First-principles data

## MoV8Nb (space group C2/m, #12)
MACE-MPA-0 (machine-learned potential) results
average volume per atom: 14.1 Å³/atom

## PtPdFe2Te8 (space group C2/m, #12), ε_biax = +2% in the (001) plane
DFT (r2SCAN) results
remark: doubtful: the cells may be in different spin or electronic states, so their differences needn't come from the stated change
average volume per atom: 26.1 Å³/atom